DFT results

We ran r²SCAN on silicon on the gallium sublattice at the Ga-core 30° Shockley partial dislocation in cubic gallium monophosphide (GaP) (space group F-43m, No. 216) (Burgers vector 1/6⟨112⟩, line along ⟨110⟩, glide plane (111), core structure: glide set, with its core atoms paired along the line, one defect per 15.4 Å of line) and found that its nearest-neighbor distance of Si at the dislocation core, charge state +1 is 2.25 Å, its net atomic charge of Si at the dislocation core from Löwdin population analysis, charge state +1 is 0.31 e, its lowest-energy site to core center distance (q = +1) is 0.8 Å and its ΔV/V (Voronoi) of its most favorable site in the clean core (q = +1) is 1.9 %.